{"compound": "Na₂TiO₃", "space_group": "C2/c", "method": "HSE", "calculated minimum direct band gap [eV]": 5.31}